compound & space group & case & functional & remark & result \\
\hline
an extra F atom in amorphous Ti42C17N41 & - & mean over cells, without zero-point energy & RPBE on rescaled r2SCAN geometries & not checked against measurements; a site's energy may be too low, if the glass itself settled; a cell of the glass isn't fully settled; a most stable site has a host atom moved to another place, and a lower one may have been missed; the glass itself settled at a site, which makes this unsure; a learned potential made the glass & solution energy at the most stable site (per atom, from F2 gas) -3.83 eV \\
diamond cubic Si & Fd-3m & Pt on Si's site next to interstitial Li, charge -1, spin 1, about Cs symmetry, nucleus: Si with 1 Pt at 2.35 Å, 3 Si at 2.35 to 2.40 Å and 1 Li at 2.69 Å, 2.35 Å from the atom with the most spin, mean of 2 alike & PBEsol on HSE06 geometries & the ground state is unsure; sensitive to the k-mesh & net spin on the atom (in its Voronoi cell) 0.136 electrons \\
In_Ti defect at a depth of 1.3 Å in Si-terminated C49-TiSi2(021) & - & a < c < b, In relaxes away from the substitutional site & rev-vdW-DF2 & this method missed its lab check on pure metals; the real surface would probably be partly covered by its own adatoms & substitution energy (In taken from gaseous InH3 minus 3/2 H2, Ti returned to solid Ti) 0.20 eV \\
Si2H6(ads) → 2 SiH3(ads) on Mo3Si(110) (Si-terminated) with a preadsorbed Br coverage of 7.4 nm⁻² & - & A = 1.35 nm² & harmonic transition-state theory on RPBE//rev-vdW-DF2 & the layer rearranges into a higher form than its reference, and a lower one may exist; an adsorbed state may be short-lived; the saddle has no imaginary mode on a rigid slab; the saddle is mainly another motion than the bond's breaking & log10 of the backward rate constant in s⁻¹ (300 °C, per site at unit coverages) -9.6 \\
zircon-type ZrSiO4 & - & (F_O + F_O) complex, spin-1/2 center with charge +1 and roughly C2 symmetry & r2SCAN on HSE06 geometries & this charge is never the stable one & net spin on all the F atoms 0.07 electrons; net spin on all the O atoms 0.15 electrons; net spin on all the Si atoms 0.02 electrons; net spin on all the Zr atoms 0.76 electrons \\
indium zinc oxide (amorphous, 1 In per 1 Zn) & - & Zn atom (bonded to 4 O; 3.28 Å from the defect) at interstitial H (charge -1; as a hydroxyl; nearest metals Zn at 2.3 Å, Zn at 2.5 Å, In at 2.8 Å, Zn at 3.3 Å and In at 3.3 Å) & HSE06 on r2SCAN geometries & such values missed their lab check; a learned potential made the glass; it may ionize in a larger cell; metals trap two of the electrons, and in HSE06 such forms are almost never as stable as charge +1 & quadrupole coupling C_Q of ⁶⁷Zn 33.5 MHz \\
cubic BN & - & Cr_B, charge 0, spin 3/2, about C2v symmetry, nucleus: N with 3 B at 1.53 Å and 1 Cr at 1.82 Å, 1.82 Å from the atom with the most spin, mean of 2 alike & hybrid DFT (HSE06) & - & isotropic ¹⁴N hyperfine coupling a -3.78 MHz; axial ¹⁴N hyperfine coupling b (A∥ = a + 2b) -0.71 MHz; quadrupole coupling eQVzz/h of ¹⁴N -1.12 MHz; field-gradient asymmetry η 0.23; net spin on the atom (in its Voronoi cell) 0.004 electrons; net s spin on the atom (in its PAW sphere) -0.004 electrons \\
gas-phase reaction HfCpCl3 → HfCpCl2 + Cl & - & - & a collision-limit estimate on ωB97M-V//PBE0-D3(BJ) with Lindemann falloff & not checked against measurements & log10 of an upper bound on the rate constant in s⁻¹ (300 °C, in 100 Pa of N2) -28.1 \\
bare GaP(110) & - & etch step PF3(g) → F (on 1 Ga) + PF2 (on 1 P) (PF3 breaking its P-F bond), 1.25 nm² cell & transition-state theory on rev-vdW-DF2//r2SCAN+rVV10 & not checked against measurements & log10 of the rate of crossing the barrier in s⁻¹ (from the gas at 1 Torr, per free site, 25 °C) -1.9; log10 of the rate of crossing the barrier in s⁻¹ (from the gas at 1 Torr, per free site, 250 °C) -0.7; log10 of the rate of crossing the barrier in s⁻¹ (from the gas at 1 Torr, per free site, 600 °C) 0.2; log10 of the rate constant of crossing the barrier in s⁻¹ (from the adsorbed state, 25 °C) 4.4; log10 of the rate constant of crossing the barrier in s⁻¹ (from the adsorbed state, 250 °C) 7.6; log10 of the rate constant of crossing the barrier in s⁻¹ (from the adsorbed state, 600 °C) 9.4 \\
reaction cyclo[CH2CH2CH2CH2CH]* → cyclo[CH2CH2CH2CHCH]* + H* on Mo/N-terminated β-Mo2N(001) & - & - & r2SCAN+rVV10//rev-vdW-DF2 & the same calculation in rev-vdW-DF2 missed its lab check & activation barrier from the adsorbed reactant 0.47 eV \\
amorphous SiO_x (x = 1.5) in a supercell of composition Si44O66 & - & one triplet O2 molecule, at one cell's bottleneck, in a ring of 7 Si and 5 O atoms, centred 1.99 Å from the nearest atom of the undisturbed glass, closest contact O to O 2.43 Å & r2SCAN+rVV10 & the glass is a bond-switching model; the search can miss sites where the gas takes an electron or reacts & length of the hop over the barrier 6.4 Å; largest net move of an atom of the glass in the hop over the barrier 0.1 Å; barrier of that single hop from its shallower side (at coarser settings) 1.11 eV; barrier of that single hop from its deeper side (at coarser settings) 1.21 eV \\
bare ruthenium (0001) substrate & - & band of the C-C stretch of CH3 bonded to C (mixed with the rock of CH3 bonded to C; symmetric N-C stretch of CH bonded to two C and N; the 2nd highest in wavenumber of 4 such; one mode per cell) at the reacting site after the step SiH3(NiPr2) → SiH3* + NiPr2*, simulation cell of 1.0 nm² & r2SCAN+rVV10 & not checked against measurements; the product may have lower forms & infrared intensity (per cell, field normal to the surface) 1.9 km/mol \\
reaction Sc(Me-amd)Cp2* + H* → Sc(Me-amd)(Cp)* + CpH* on Sc/Si-terminated ScSi(010) (axes c < a < b) & - & Me-amd: N,N'-dimethylacetamidinate & r2SCAN+rVV10//rev-vdW-DF2 & this method puts whole depositions too far uphill; an adsorbate's ring lies on the surface, and has nearly left its metal & reaction energy (each species adsorbed separately) 0.37 eV \\
reaction SiH3N(CH3)2* → N(CH3)2* + SiH3* on Ru/Si-terminated CsCl-type RuSi(110) precovered with 6.2 CO per nm² & - & A = 0.97 nm² & harmonic transition-state theory on RPBE//rev-vdW-DF2 & the surface itself rearranges; no saddle was found on the path; may be too fast, as any rise to the separated fragments isn't counted & log10 of the reaction probability per collision from the gas (300 °C, if the layer doesn't block it) -15.4 \\
a-In–Ga–Zn–O with cation ratio In:Ga:Zn = 10:1:1 & - & O atom (bonded to 4 In; 2.92 Å from the defect) at an O vacancy with one H 3.3 Å away (charge -1; as H on metal; the missing O was bonded to 2 Ga and 1 Zn; the metals nearest to the vacant site are Ga at 1.6 Å, In at 2.0 Å, Ga at 2.2 Å, Zn at 3.3 Å and In at 3.7 Å) & DFT (r2SCAN) & not checked against measurements; a learned potential made the glass; it may ionize in a larger cell; metals trap two of the electrons, and in HSE06 such forms are almost never as stable as charge +1; includes a lasting rearrangement of the glass; without the cell's charged background, about 0.2 eV higher per unit of positive charge; with the core hole its sign may differ & initial-state O 1s binding-energy shift (relative to its element's mean in the defect-free film) 0.26 eV; initial-state O 1s binding-energy shift (relative to the same atom without the defect) 0.03 eV \\
nitrogen-vacancy–fluorine complex near the interface of Si3N4-capped polar GaN & - & depth 1.5 Å in a-Si3N4 from interface 1 with the Ga face (0001) of GaN & TASK & one site in one model; shallow levels aren't counted; the defect moves or rebonds away from this site & stable charge with the Fermi level at the VBM of GaN 2 e; stable charge with the Fermi level at the CBM of GaN 0.00 e \\
corundum (Al2O3) & - & (Ga_Al + Y_Al) complex, charge -1, spin 1/2, about C1 symmetry, nucleus: O with 3 Al at 1.84 to 1.94 Å and 1 Ga at 1.94 Å, 1.94 Å from the atom with the most spin & r2SCAN on HSE06 geometries & this charge is never the stable one; in a test radical the isotropic part was over 25% off the all-electron value & isotropic ¹⁷O hyperfine coupling a -123 MHz; axial ¹⁷O hyperfine coupling b (A∥ = a + 2b) -11.9 MHz \\
oxygen interstitial in low-density a-InGaZnO4 with a density of 5.24 g cm⁻³ & - & at a site where it rests at charge 0 as a peroxide ion, with O bonded to Zn at 1.96 Å, Zn at 2.10 Å, In at 2.23 Å, and O bonded to Zn at 2.01 Å, In at 2.32 Å & hybrid DFT (HSE06) & a learned potential made the glass; not checked against measurements, and a related check on crystals missed; a single hole may be bound too weakly; one site in one model; a lower form exists & effective correlation energy U -0.88 eV \\
monoclinic ZrO2 & #14 & (Ge_Zr + F_i) complex, charge 0, spin 1/2, about C1 symmetry, nucleus: Ge with 4 O at 1.80 to 1.83 Å, part of the defect, 3.57 Å from the atom with the most spin & PBEsol on HSE06 geometries & a lower, rearranged state exists; the isotropic part lacks core polarization & isotropic ⁷³Ge hyperfine coupling a 0.20 MHz; axial ⁷³Ge hyperfine coupling b (A∥ = a + 2b) -0.04 MHz \\
hydroxylated m-HfO2(-111) slab with 2.3 singly coordinated and 2.3 bridge-bonded OH groups per nm² of surface & - & surface O atom (bonded to 3 Hf, and to Sn of the adsorbate; 1.3 Å below the adsorbate-free surface's top heavy atom) beside the adsorbed product of the step O-H* + Sn(NMe2)4 → O-Sn(NMe2)3* + HNMe2, 0.76 nm⁻² coverage & r2SCAN on r2SCAN+rVV10 geometries & the product may have lower forms & Bader charge of O (ground state) -1.36 e; Bader charge of O (with the core hole, counting its charge) -0.84 e \\
indium gallium oxide (amorphous, 2 In per 1 Ga) & - & Ga atom (bonded to 4 O; 3.08 Å from the defect) at interstitial H (charge +1; as a hydroxyl; nearest metals Ga at 2.6 Å, In at 2.7 Å, In at 2.8 Å, In at 2.8 Å and Ga at 3.1 Å) & DFT (r2SCAN) & such values missed their lab check; a learned potential made the glass & quadrupole coupling C_Q of ⁷¹Ga 7.8 MHz; field-gradient asymmetry η 0.58 \\
α-cristobalite SiO2(101) with 4.9 single silanols per nm² & - & reaction O-W(NtBu)2(NMe2)* + OH → O-W(NtBu)2(OH)* + NMe2 (ligand's substitution by a radical; following O-H* + W(NtBu)2(NMe2)2 → O-W(NtBu)2(NMe2)* + HNMe2; the grafted W is bonded to one O of the surface), 1.63 nm² cell & RPBE//r2SCAN+rVV10 & not checked against measurements & reaction energy (from the separated reactants to the separated products) -1.41 eV; reaction energy (from the separated reactants to the separated products, at the best site found) -1.50 eV; reaction energy (from the separated reactants to the adsorbed products, before desorption) -1.55 eV; desorption energy of the gaseous product 0.15 eV \\
ZrC & #225 & O_i, most stable configuration, O on the site of a displaced C atom, 6 Zr and 1 C neighboring O, host C left off lattice positions, O from H2O with H2 evolution & r2SCAN+rVV10 on rescaled r2SCAN geometries & not checked against measurements & solution energy (without zero-point energy) 1.12 eV; solution energy (with zero-point energy from r2SCAN) 0.88 eV \\
cubic Y2O3 & - & (F_O + Ge_Y) complex, charge -1, spin 1/2, on the Y site with 6 O at a mean 2.28 Å, about C1 symmetry, nucleus: F with 3 Y at 2.20 to 2.38 Å, part of the defect, 2.93 Å from the atom with the most spin & hybrid DFT (HSE06) & - & net spin on the atom (in its Voronoi cell) 0.004 electrons; net p spin on the atom (in its PAW sphere) -0.001 electrons \\